DFT results

## C/InAs(110) (single adatom, bare surface)
r2SCAN+rVV10 results
remark: a lower site may have been missed
distance to the nearest As atom (at the easiest hop's saddle): 1.90 Å
height above the clean surface's outermost atom (at the easiest hop's saddle): -0.63 Å
Bader charge (at the easiest hop's saddle): -0.81 e
magnitude of its Hirshfeld spin moment (at the easiest hop's saddle): 0.06 μB